Computed values

| Crystal | Symmetry | Case | Theory | Remark | Highest phonon wavenumber at q = 0 (without LO–TO splitting) [1/cm] |
|---|---|---|---|---|---|
| Ga₄HgP₄Te | #160 | -3.6% biaxial strain in the (0001) plane | DFT-r2SCAN | without LO-TO splitting | 382 |